Computed values

According to r2SCAN+rVV10, Cl$_{7}$NbTa$_{2}$ (I4/mmm, No. 139) has a density of 4.86 g/cm³, an energy above competing phases of 42 meV/atom and a cohesive energy of 4.80 eV/atom.

According to r2SCAN, Pt (Fm$\bar{3}$m, No. 225) (no spin) has a density of 21.19 g/cm³ and a cohesive energy of 5.68 eV/atom. As measured, Pt (Fm-3m) has a density of 21.4 g/cm³ (at STP) and a cohesive energy of 5.852 eV per atom (0 K).

According to r2SCAN, HgPd$_{3}$S$_{4}$ (Pm$\bar{3}$n, No. 223) has a density of 7.32 g/cm³, an energy above competing phases of 136 meV/atom, a cohesive energy of 3.35 eV/atom and a states at Fermi level of 0.19 per eV per atom.

At the PBE level, DyRh2Sr (Fm-3m) shows a density of 8.82 g/cm³, an energy above competing phases of 180 meV/atom and a states at Fermi level of 0.44 per eV per atom.